Calculations on an O atom (bonded to 2 Ga and 2 Zn; 2.78 Å from the defect) at an O vacancy (charge 0; the missing O was bonded to 1 In and 2 Ga; nearest metals Ga at 1.8 Å, In at 1.8 Å, Ga at 2.8 Å, Ga at 3.3 Å and Zn at 3.3 Å) in amorphous 1:3:2 indium-gallium-zinc oxide with r2SCAN meta-GGA (remark: such values missed their lab check; a learned potential made the glass) yield a ¹⁷O quadrupolar coupling constant C_Q of 2.76 MHz and an asymmetry ηQ of the quadrupole coupling tensor of 0.69.

Calculations on the complex formed by a vacant zinc site and copper on the zinc site in zinc monoxide (total spin moment of 2 μB in the -1 charge state and 1 μB in the -2 charge state, with a metastable structure in the -1 charge state) with r2SCAN meta-GGA (remark: from an extrapolated curve; such barriers missed their lab check, and real ones can be far lower) yield a classical activation energy for hole capture at charge -2, from the CC diagram of 0.19 eV.

With collision theory for hard spheres 5 Å across, we obtain for the gas-phase addition of HI to Nb((CH₃)₃CN)(N(CH₃)₂)3 giving Nb((CH₃)₃CNH)(N(CH₃)₂)3I (remark: not checked against measurements; no saddle was found, and the real rate may be far lower; may be far slower at low pressure) an upper bound on log10(k∞/cm³ molecule⁻¹ s⁻¹) at 100 °C of -9.6, an upper bound on log10(k∞/cm³ molecule⁻¹ s⁻¹) at 200 °C of -9.6, an upper bound on log10(k∞/cm³ molecule⁻¹ s⁻¹) at 300 °C of -9.5 and an upper bound on log10(k∞/cm³ molecule⁻¹ s⁻¹) at 400 °C of -9.5.

With RPBE ΔSCF on r²SCAN+rVV10 geometries, we obtain for a C atom (in C9H15Pt; bonded to 3 H and Pt; C-Pt 2.04 Å; one of 2 alike) of the adsorbed product of the step Pt(MeCp)Me3 → C9H15Pt* + H* (Pt(MeCp)Me3 dissociates at a C-H bond of the ring's methyl) on bare Ir(111) (coverage 0.98 per nm²) (remark: not checked against measurements; the product may have lower forms; a charge-transfer final state, so the main line may lie higher) a C 1s binding energy plus the adsorbate-free surface's work function, minus the 1s binding energy of C bonded to 3 H and Pt in gas-phase Pt(MeCp)Me3 of 0.29 eV.